La8Bi3Te4Se (R-3m) by r2SCAN+rVV10 → mean Bader basin volume V$_{Bader}$ of La 24.9 Å^3, mean Bader basin volume V$_{Bader}$ of Bi 45.3 Å^3, mean Bader basin volume V$_{Bader}$ of Te 43.5 Å^3, mean Bader basin volume V$_{Bader}$ of Se 36.0 Å^3
La3RuGe2 (Pnma) by r²SCAN → mean Bader basin volume V$_{Bader}$ of La 25.1 Å^3, mean Bader basin volume V$_{Bader}$ of Ru 23.6 Å^3, mean Bader basin volume V$_{Bader}$ of Ge 30.4 Å^3
LaYPS (R3m) by r²SCAN → mean Bader basin volume V$_{Bader}$ of La 22.2 Å^3, mean Bader basin volume V$_{Bader}$ of Y 15.5 Å^3, mean Bader basin volume V$_{Bader}$ of P 30.7 Å^3, mean Bader basin volume V$_{Bader}$ of S 28.9 Å^3
K2TlInBr6 (R3) by r2SCAN+rVV10 → mean Bader basin volume V$_{Bader}$ of K 22.8 Å^3, mean Bader basin volume V$_{Bader}$ of Tl 31.5 Å^3, mean Bader basin volume V$_{Bader}$ of In 15.3 Å^3, mean Bader basin volume V$_{Bader}$ of Br 41.9 Å^3